{"formula": "Li₂V₂Si₅O₁₃", "sg": "P-1", "xc": "r²SCAN", "mean atomic volume [Å³ per atom]": 11.1}
{"formula": "Ca₂Sn₃O₈", "sg": "C2/m", "xc": "r2SCAN (on a learned potential's structures, which DFT didn't relax again where its forces were small, with any size correction from that potential's own relaxations)", "migration energy E_m for 3D diffusion of H_i [eV]": 1.308}
{"formula": "paraelectric LiNbO₃ (11-26) surface", "sg": "R-3c", "xc": "r2SCAN+rVV10", "surface energy per unit area [J/m²]": 1.28}
{"formula": "Mg₁₇GaAl₁₁", "sg": "Cm", "xc": "MS2", "magnetic moment [Bohr magnetons per atom]": 0.00}